Simulation summary

## gaseous NbEtCl4⁺, doublet, cation of: tetrachloro(ethyl)niobium
ωB97X-D3(BJ) results
r(Nb-C) (center to ligand): 2.735 angstrom
r(Nb-Cl) (center to ligand): 2.211 angstrom
θ_min(C–Nb–Cl): 79 °
largest ∠C–Nb–Cl: 179 °
smallest angle subtended at niobium by two bonded chlorine atoms: 100 °
max. bond angle Cl-Nb-Cl: 117 °